Simulation summary

| Formula | Space group | Case | Theory | Result |
|---|---|---|---|---|
| cesium sodium yttrium bromide (Cs2NaYBr6) | I4/m | (100)-oriented surface | r2SCAN | surface energy σ 0.19 J/m2 |
| Sc3Zr2Bi3 | P63/mcm | (0001) surface | r2SCAN+rVV10 | surface energy σ 1.28 J/m2 |
| cubic double perovskite Sr2AlNbO6 | - | (100)-oriented surface | r2SCAN | surface energy σ 1.38 J/m2 |
| iron nickel boride (Fe7Ni16B6) | I4/mmm | - | r2SCAN | enthalpy of formation -0.21 eV atom⁻¹ |